DFT results

W$_{0.949}$Sn$_{0.051}$S$_2$ in R3m, chemically disordered alloy; r2SCAN+rVV10; E$_{form}$: -0.83 eV per atom
Cd$_{0.5}$Mg$_{0.5}$CN$_2$ in R$\bar{3}$m, chemically disordered alloy; r²SCAN; E$_{form}$: -0.38 eV per atom
Ag$_{1.5}$Cu$_{0.5}$CdGeS$_4$ in Pmn2$_1$, chemically disordered alloy; r²SCAN; E$_{form}$: -0.46 eV per atom
Ga0.208Al1.792O3 in C2/m, random alloy; r²SCAN; E$_{form}$: -3.16 eV per atom
Hf2TeSe3 in P-3m1; r2SCAN+rVV10; E$_{form}$: -1.39 eV per atom
BaAl$_4$Se$_7$ in Pc; r2SCAN+rVV10; E$_{form}$: -1.29 eV per atom
Zn$_{0.733}$Pd$_{0.267}$S in F$\bar{4}$3m, chemically disordered alloy; r²SCAN; E$_{form}$: -0.71 eV per atom
TaNbSe in P4/nmm; r2SCAN+rVV10; E$_{form}$: -0.62 eV per atom
TaAs$_2$ in C2/m; r²SCAN; E$_{form}$: -0.54 eV per atom
Y$_2$ZnS$_4$ in Pnma; r²SCAN; E$_{form}$: -1.98 eV per atom
Gd3TaO7 in C2221; r²SCAN; E$_{form}$: -3.63 eV per atom
PtTeSe$_4$ in C2/m; r2SCAN+rVV10; E$_{form}$: -0.16 eV per atom